Computed values

[r²SCAN+rVV10] unsupported (011) nanosheet comprising 8 cationic layers of orthorhombic Pca21-HfO2, [001] polar axis, 1×2 in-plane cell, 1 OH⁻ per 74 Å² cell bound to the positive side, each balanced by one H⁺ bound to the negative side (remark: not checked against measurements): interlayer relaxation between cation layers 1 and 2 relative to the bulk (numbered from the positive polar surface) = -23.9 %, interlayer relaxation between cation layers 2 and 3 relative to the bulk (numbered from the positive polar surface) = 12.9 %, interlayer relaxation between cation layers 3 and 4 relative to the bulk (numbered from the positive polar surface) = -4.4 %, interlayer relaxation between cation layers 4 and 5 relative to the bulk (numbered from the positive polar surface) = 4.3 %, interlayer relaxation between cation layers 5 and 6 relative to the bulk (numbered from the positive polar surface) = -4.0 %, interlayer relaxation between cation layers 6 and 7 relative to the bulk (numbered from the positive polar surface) = 7.5 %
[r²SCAN+rVV10] a free-standing (011) film of 5 cation layers cut from polar orthorhombic (Pca21) ZrO2, polar axis c, bare (remark: this method missed its lab check; it may have no barrier to the lower form; only metastable): interlayer relaxation between cation layers 1 and 2 relative to the bulk (numbered from the positive polar surface) = -22.4 %, interlayer relaxation between cation layers 2 and 3 relative to the bulk (numbered from the positive polar surface) = 10.3 %, interlayer relaxation between cation layers 3 and 4 relative to the bulk (numbered from the positive polar surface) = 5.0 %, interlayer relaxation between cation layers 4 and 5 relative to the bulk (numbered from the positive polar surface) = -13.5 %
[r²SCAN+rVV10] a free-standing (010) film of 6 cation layers cut from antipolar orthorhombic (Pbca) Hf0.5Zr0.5O2, indexed on a 10.0 × 5.2 × 5.1 Å cell, Hf and Zr in alternate planes, at -1.5% biaxial strain, bare (remark: this method missed its lab check): cation interlayer relaxation Δd_1,2 vs. bulk (counted from the higher-E_vac surface) = -1.6 %, cation interlayer relaxation Δd_2,3 vs. bulk (counted from the higher-E_vac surface) = 0.7 %, cation interlayer relaxation Δd_3,4 vs. bulk (counted from the higher-E_vac surface) = -0.2 %, cation interlayer relaxation Δd_4,5 vs. bulk (counted from the higher-E_vac surface) = 0.6 %, cation interlayer relaxation Δd_5,6 vs. bulk (counted from the higher-E_vac surface) = -1.9 %